First-principles data

crystal  case  theory  remark  result
isolated neutral Cl–W atom pair  CM-frame energies, classical scattering off the repulsive wall of the lowest electronic state found  scalar-relativistic Hartree-Fock  not checked against measurements  diffusion cross-section Q⁽¹⁾ at E = 100 eV 4.28 Å²; diffusion cross-section Q⁽¹⁾ at E = 300 eV 2.60 Å²; diffusion cross-section Q⁽¹⁾ at E = 1000 eV 1.37 Å²; diffusion cross-section Q⁽¹⁾ at E = 3000 eV 0.705 Å²
amorphous SiO2 film surface with an areal OH density of 4.1/nm²  inhibitor layer of 1,2-ethanedithiol (bound by ethanedithiol → C2H5S2* + H*, opening a bond of the surface), supercell area of 1.45 nm²  HSE06-D3(BJ)//r²SCAN+rVV10  r2SCAN+rVV10 missed its lab check on layers' densities and losses; one patch of a glass that a learned potential made; sensitive to the site; the slab has a lower form; this layer may not form  saturation packing density, limited by available sites or by a loss of over 1.3 eV in energy gain relative to the first molecule 3.4 molecules per nm²
single Cu adatom on the fcc Cu (311) surface  surface reconstruction not considered  RPBE + transition-state theory with r²SCAN vibrations  the same calculation in r2SCAN missed its lab check  log10 of the defect diffusion coefficient in cm²/s at 300 °C perpendicular to [0-11] -8.1; log10[δs Ds (cm³/s)] across [0-11] at T = 100 °C -22.3; log10[δs Ds (cm³/s)] across [0-11] at T = 300 °C -17.5; log10[δs Ds (cm³/s)] across [0-11] at T = 400 °C -16.2
bare WC(0001), ending in W  etch step NF3(g) → F (on 3 W) + NF2 (on 1 W) (NF3 breaking its N-F bond), cell area 0.88 nm²  r²SCAN+rVV10  -  zero-point energy correction to the activation barrier, relative to the adsorbed state -0.05 eV; ZPVE correction to the saddle-point energy relative to isolated reactants -0.03 eV; ΔZPE of adsorption before reaction 0.01 eV; difference in zero-point vibrational energy between the product and the separated reactants -0.02 eV
RuH2(PF3)4 on Ru/Si-terminated RuSi(110) (CsCl prototype)  -  rev-vdW-DF2  -  shortest H–Ru bond length between adsorbate and surface 1.80 angstrom; maximum Ru-P bond length within the adsorbate 2.31 angstrom; maximum F-P bond length within the adsorbate 1.59 angstrom; Ru–H bond distance in the adsorbate 1.83 angstrom
polar orthorhombic (Pca21) ZrO2 with Pb on 9.38% of the cation sites and compensating vacancies on 4.69% of the O sites  stress-free, one quasi-random Zr29Pb3O61 cell, single domain, axis 1 the long one and 3 along the polarization as counted from fluorite  LDA  not checked against measurements  C11 324 GPa; C22 283 GPa; C33 299 GPa; C23 91 GPa; C13 102 GPa; C12 123 GPa
AlMe2Cl adsorbed on bare bixbyite Y2O3(111)  non-dissociative adsorption, θ = 0.52 nm⁻²  HSE06-D3//r²SCAN+rVV10  not checked against measurements; partly dissociated, with a bond stretched by over 18%; counts from the monomer, though the vapour can be largely dimers  adsorption energy (negative if bound) -3.78 eV
reaction Ru(CH3C(O)CC(CH3)O)(acac)2* → Ru(acac)2* + CH3C(O)CC(CH3)O* on Al-terminated RuAl(100)  acac: acetylacetonate  harmonic transition-state theory on rev-vdW-DF2  this method missed its lab check on barriers; close to its periodic image, so may depend on the cell's size  log10(kf/s⁻¹) at 200 °C 5.0; log10(kf/s⁻¹) at 300 °C 6.8; log10(kf/s⁻¹) at 400 °C 8.0
TS of the protolysis MoO2Cl2(g) + N2H4(g) → MoO2(NH2NH)Cl(g) + HCl(g)  via the spin-singlet route  ωB97X-D3(BJ)  -  bond-breaking Mo···Cl distance 3.69 angstrom; MBO(Mo–Cl) for the breaking bond 0.07; bond-breaking H···N distance 1.09 angstrom; MBO(H–N) for the breaking bond 0.73; bond-forming Mo···N distance 2.10 angstrom; Mayer bond order of the developing molybdenum–nitrogen bond 1.10
amorphous GaZnO_x (Ga/Zn = 5/1)  Ga atom (neighbours O at 1.89, 1.91, 1.94, 2.00 and 2.04 Å; nearest metal Zn at 2.99 Å; 4.45 Å from the defect) at an O vacancy (charge +1; the missing O was bonded to 2 Ga and 1 Zn; nearest metals Ga at 1.6 Å, Zn at 2.0 Å, Ga at 2.5 Å, Ga at 2.8 Å and Ga at 3.2 Å)  r2SCAN  not checked against measurements; a learned potential made the glass; this method's Ga and In couplings were 30 to 70% too small in two measured radicals; the isotropic part lacks core polarization; this form is never the stable one in HSE06  A_iso(⁶⁹Ga) 120 MHz; principal value of A(⁶⁹Ga) with the smallest magnitude 117 MHz; ⁶⁹Ga hyperfine tensor eigenvalue of second-largest magnitude 117 MHz; largest-magnitude principal value of the ⁶⁹Ga hyperfine tensor 125 MHz
the reaction Ti(CH3CH(CH3)O)4* + H* → Ti(CH3CH(CH3)O)3* + CH3CH(CH3)OH* on Al-terminated Al3Ti(110)  -  harmonic transition-state theory on rev-vdW-DF2  this method missed its lab check on barriers; the saddle is only one stage's, and another may be higher; DFT didn't follow the whole path  base-10 logarithm of the per-site forward rate constant in s⁻¹ at 200 °C and unit coverages -6.3; base-10 logarithm of the per-site forward rate constant in s⁻¹ at 300 °C and unit coverages -2.7; base-10 logarithm of the per-site forward rate constant in s⁻¹ at 400 °C and unit coverages -0.2; 300 °C reverse rate constant per site at unit coverages, log10(k/s⁻¹) 3.8
CCCHO on Mo(110)  -  rev-vdW-DF2  this method missed its lab check  formation energy (gas-phase references: CH4, H2O, H2) 2.25 eV